Ca4ScTa3N8 (No. 166) by HSE06 hybrid DFT -> calculated band gap including spin-orbit coupling 0.00 eV
Sr2TeS (No. 123) by r²SCAN+SOC -> spin-splitting energy ΔE (VB) 0.00 meV, linear spin-splitting coefficient for holes 0.00 eV Å, spin-orbit-induced spin splitting in the conduction band 0.00 meV, k-linear conduction-band spin-splitting coefficient 0.00 eV Å
Ir2TiSi (No. 63) by r2SCAN meta-GGA -> K0 249 GPa
Ti2W5 (No. 166) by r2SCAN meta-GGA -> formation energy from the elements -0.1 eV per atom
Ni3RhAs8 (P2/m) by r2SCAN meta-GGA -> imaginary part of the interband dielectric function at 3 eV 24, imaginary part of the interband dielectric function at 5 eV 8.8
Hf2NbIr (No. 123) by r2SCAN meta-GGA -> Hf-5d N(EF) per eV per Hf atom 0.77, Nb-4d N(EF) per eV per Nb atom 1.08, Ir-5d N(EF) per eV per Ir atom 0.61
Ag3SeF (P21/c) by r²SCAN+SOC -> spin-splitting energy ΔE (VB) 0.00 meV, linear spin-splitting coefficient for holes 0.00 eV Å, spin-orbit-induced spin splitting in the conduction band 0.00 meV, k-linear conduction-band spin-splitting coefficient 0.00 eV Å
Nb3PdAg (No. 107) by r2SCAN meta-GGA -> mean net atomic charge of Nb from Bader analysis 0.43 e, mean net atomic charge of Pd from Bader analysis -0.80 e, mean net atomic charge of Ag from Bader analysis -0.48 e
ZnNpF6 (No. 225) by r2SCAN meta-GGA -> Zn–F nearest-neighbor distance 2.01 angstrom, Np–F nearest-neighbor distance 2.17 angstrom
ZnCoP2O7 (P21/c) by r²SCAN+U -> largest magnetic moment from the spin density integrated over an atomic sphere 2.64 μ_B, average spin splitting in the highest 1 eV of occupied states 0.014 eV, mean spin-splitting energy over the first 1 eV of the unoccupied bands 0.003 eV
Ce2PoO6 (P-3m1) by r2SCAN meta-GGA -> energy above the convex hull 23 meV/atom, energy of cohesion 5.84 eV per atom, density 8.05 g/cm^3, ΔHf (incl. SOC) -2.741 eV per atom
Sc5RuPt4 (P4/mmm) by r2SCAN meta-GGA -> mean net atomic charge of Sc from Bader analysis 1.64 e, mean net atomic charge of Ru from Bader analysis -1.57 e, mean net atomic charge of Pt from Bader analysis -1.66 e